Crystal & Case & Functional & Remark & Summed spin population Σρ(Al) [electrons] & Summed spin population Σρ(Mg) [electrons] & Summed spin population Σρ(O) [electrons] & Summed spin population Σρ(Si) [electrons] \\
\hline
theta-aluminium oxide & Mg$_{Al}$-Si$_{Al}$ complex, charge -1, spin 1/2, on the Al site with 4 O at a mean 1.77 Å and the Al site with 6 O at a mean 1.93 Å, about C1 symmetry & DD-PBE0 on HSE06 geometries & this charge is never the stable one & 0.21 & 0.00 & 0.41 & 0.38 \\